Calculated properties

At the AM05 level, a neutral Sb vacancy (site 1 of 2) in In5P2AsSb2 [Cm, #8] (30-atom cell, from the pure elements) (remark: doubtful: it includes the strain energy of another functional's geometry) shows a defect formation energy of 1.7 eV. At the PET-OMAD-S+D3(BJ) (machine-learned potential) level, neutral interstitial Al in In5AlAs6 [Cm, #8] (36-atom cell, from the pure elements) shows a defect formation energy of 1.8 eV. According to GGA-PBE, a neutral O vacancy (2-fold site) in CdHfO3 [R32, #155] (30-atom cell, from the pure elements) has a defect formation energy of 5.1 eV. At the r²SCAN level, a neutral C vacancy (next to 4 Si) in GeSi2C2Sn [P3m1, #156] (24-atom cell, from the pure elements) shows a defect formation energy of -0.3 eV. According to PBE+D3(BJ), a neutral Zr interstitial in ZrTiSe4 [P2/m] (under +2.4% of biaxial strain in the (100) plane, 24-atom cell, from the pure elements) has a defect formation energy of -2.1 eV. At the LDA level, a neutral Mg interstitial in PbMgSeTe [R3m] (28-atom cell, from the pure elements) (remark: doubtful: it includes the strain energy of another functional's geometry) shows a defect formation energy of 0.9 eV. At the GGA-PBEsol level, a neutral Ga vacancy (next to 2 As and 2 Sb) in Ga2SbAs [P-4m2] (24-atom cell, from the pure elements) (remark: doubtful: the cell isn't fully relaxed) shows a defect formation energy of 2.2 eV. At the PET-MAD-S 1.6 (machine-learned potential) level, neutral antisite Bi on the Nb sublattice in Nb6BiSb [Pm-3, #200] (32-atom cell, from the pure elements) shows a defect formation energy of 2.9 eV. According to GGA-PBEsol, a neutral Sr vacancy in Ba3Sr [Fm-3m] (32-atom cell, Ba-rich) has a defect formation energy of 1.1 eV. According to GGA-PBEsol, a neutral C interstitial in MoSiC2 [P63mc] (32-atom cell, from the pure elements) has a defect formation energy of 2.3 eV. According to GGA-PBE, a neutral Al vacancy (next to 4 As) in Al2AsSb [P-4m2, #115] (32-atom cell, from the pure elements) has a defect formation energy of 3.4 eV. According to r²SCAN, neutral interstitial Cd in ScCd3 [P63/mmc, #194] (24-atom cell, Cd-rich) has a defect formation energy of 2.3 eV.